Computed values

the monoclinic Ba3NF3 (010) surface (P21/m) (4.0 Å film) was studied in DFT-HSE06, where its ionization potential equals 2.7 eV. Within DFT-HSE06, a neutral Ca vacancy in tetragonal Ca2Ir3AuGe4 (P-4m2) (40-atom cell) is found to have a near-Fermi-level density of states (DOS, window half-width ≈ 0.4 eV) of 0.460 states/eV per atom. Within DFT-r2SCAN, the orthorhombic TaNbMo2 (010) surface (Cmm2) (6.9 Å film) is found to have a work function of 4.7 eV. Within DFT-HSE06, trigonal BeCdHgS3 (P3m1) is found to have a formation energy from the elements of -0.6 eV/atom. Within DFT-r2SCAN, the (010) surface of RuCoCu2Al5 (Imm2) (18.5 Å film) (remark: doubtful) is found to have a work function of 4.3 eV. Substitutional In on the Si site (site 2 of 2) in monoclinic Pt4Ni2GeSi2 (Pm) (1 in 8) was studied in PET-OMat-S (machine-learned potential), where its substitutional energy equals 1.8 eV. Within DFT-r2SCAN, a neutral Cu vacancy in tetragonal CuZn2Al (I4/mmm) (36-atom cell) is found to have an average outward displacement of the defect's nearest neighbors of -0.020 angstrom and a maximum host-atom displacement of 0.072 angstrom. the trigonal CsRhSe2 (11-20) surface (P-3m1) (7.7 Å film) was studied in DFT-HSE06, where its conduction band minimum below the vacuum level equals 2.3 eV. WMoCrC3 (P3m1) was studied in DFT-HSE06, where its calculated bandgap energy equals 0.0 eV. Within DFT-r2SCAN, the tetragonal NiCuZnAl (110) surface (P4mm) (8.2 Å film) is found to have a near-Fermi-level density of states (DOS, window half-width ≈ 0.2 eV) of 0.376 states/eV per atom. Within DFT-PBEsol, Al substituting for Sn in Cd2SnSe4 (I-4) (1 in 5) is found to have a calculated widest DOS gap near the Fermi level E_F of 0.744 eV and a calculated occupied-unoccupied gap of 0.000 eV. Within GAM, substitutional Ge on the In site in wolframite-type InVO4 (1 in 4) (remark: doubtful: it includes the strain energy of another functional's geometry) is found to have a substitutional energy of 0.4 eV. Within DFT-PBEsol, orthorhombic CaPtAl3 (Fmm2) is found to have a θ_D from the mean sound velocity of 310.5 K. tetragonal Mg12In3Ga (P4/mmm) was studied in TM, where its near-Fermi-level density of states (DOS, window half-width ≈ 0.4 eV) equals 0.411 states/eV per atom. Within MACE-MPA-0 (machine-learned potential), a neutral Ga vacancy in hexagonal EuGaGe (P63/mmc) (36-atom cell, from the pure elements) is found to have an E_f of 0.8 eV. Within TPSS, W substituting for Mo in Mo3Sb7 (Im-3m) (16.7% W) is found to have a near-Fermi-level density of states (DOS, window half-width ≈ 0.4 eV) of 0.613 states/eV per atom. Within r2SCAN+rVV10, the (11-20) surface of CrIr (P-6m2) (6.6 Å film) (remark: doubtful: the cells may be in different spin or electronic states, so their differences needn't come from the stated change) is found to have a specific surface energy of 3.7 J m⁻². cubic V4Co3Os (Im-3m) was studied in DFT-HSE06 (remark: doubtful: it includes the strain energy of another functional's geometry), where its formation energy from the elements equals -0.3 eV/atom. InGa5P2As4 (Pm) was studied in PET-OMat-S (machine-learned potential), where its bulk modulus B_0 equals 61 GPa. Neutral O at an interstitial site in trigonal Cr2Ti3NbN6 (P3m1) (48-atom cell) was studied in DFT-PBEsol, where its near-Fermi-level density of states (DOS, window half-width ≈ 0.4 eV) equals 0.451 states/eV per atom, its spin polarization around the Fermi energy equals 3.21 %, its M_tot per cell equals 15.14 Bohr magnetons and its largest atomic spin magnetic moment equals 1.851 Bohr magnetons. Within optB86b-vdW, substitutional Ir on the Ga site in SC16 GaAs (Pa-3) (1 in 16) (remark: doubtful: it includes the strain energy of another functional's geometry) is found to have a substitutional energy of 1.3 eV. orthorhombic PuPt (Cmcm) was studied in DFT-PBEsol, where its magnetic moment per atom equals 2.7 μB/atom. Experiment gives it a saturation moment per atom of 0.1 μB (CrB type, approximate, magnetization). Within DFT-PBEsol, a neutral As-on-Ag antisite in trigonal SrCaAg2As2 (P-3m1) (24-atom cell, from the pure elements) is found to have an E_f of 0.8 eV. Within DFT (LDA), the rhombohedral RuIr3 (11-20) surface (R-3m) (6.7 Å film) is found to have a work function of 4.5 eV. tetragonal TlInF3 (I4/mmm) was studied in SevenNet-l3i5 (machine-learned potential), where its C11 equals 85.22 GPa, its C12 equals 10.75 GPa, its C13 equals 21.33 GPa, its C33 equals 58.79 GPa and its C44 equals -2.55 GPa. the tetragonal RuIr2Co (100) surface (I4/mmm) (3.7 Å film) was studied in DFT-r2SCAN (remark: doubtful), where its work function equals 5.1 eV. orthorhombic ScMo2Al3In (Fmm2) was studied in DFT-HSE06, where its volume equals 17 Å3/atom. Within DFT-r2SCAN, substitutional Ni on the Si site (4-fold site) in tetragonal Sr2MgAu4Si3 (P-4m2) (1 in 12) (remark: doubtful) is found to have a substitutional energy of 1.3 eV. Within AM05, monoclinic Pt3Cu16Au2Zn3 (C2) (far pair) is found to have a near-Fermi-level density of states (DOS, window half-width ≈ 0.4 eV) of 0.342 states/eV per atom. Within DFT-r2SCAN, orthorhombic Ti4C3O (Cmmm) is found to have a length of lattice vector a of 6.122 angstrom, a lattice parameter b of 8.618 angstrom and a unit-cell parameter c of 3.038 angstrom. Substitutional Pb on the Bi site in a sheet of SnBiSbTe4 (1 in 4) was studied in DFT-r2SCAN (remark: doubtful), where its length of lattice vector a equals 4.360 angstrom and its areal strain based on area per atom equals -0.554 %. Within r2SCAN+SOC, substitutional Bi on the Si site in tetragonal Y2Pd5Si2 (P4/mmm) (1 in 8) (remark: doubtful: it includes the strain energy of another functional's geometry) is found to have a substitutional energy of 2.1 eV.